{"formula": "Sn on Ga's site with added H near the interface of amorphous Al2O3 on amorphous InGa3Zn2O8", "case": "0.7 Å into the amorphous InGa3Zn2O8 from interface 1", "xc": "HISS", "remark": "one site in one model; one charge is only metastable; the glass itself may hold the carrier; an unsure charge correction; the same calculation in HSE06 missed its lab check", "ε(+2/+1) − E_VBM, a-InGa3Zn2O8 [eV]": 4.16}